First-principles data

Formula; Method; Remark; Result
Pnma SrGd2O4(001) on P42/nmc ZrO2(100); r2SCAN+rVV10; -; "work of separation per unit area 2.09 J m⁻²; shortest interatomic distance across the interface 2.09 Å; interfacial dipole shift -0.00241 eV"
Ti2AlC(0001) (P63/mmc) on ZnO(10-10) (P63mc); r2SCAN+rVV10; this method failed a lab check: work of separation; work of separation per unit area 3.59 J m⁻²